First-principles data

[r2SCAN+rVV10 with HSE06 band edges] bilayer with magnesium chloride on top of platinum diselenide: electron barrier from PtSe2 into MgCl2 = 2.29 eV
[r2SCAN+rVV10 with HSE06 band edges] bilayer with tin diselenide on top of ZrSSe: electron barrier from ZrSSe into SnSe2 = -0.128 eV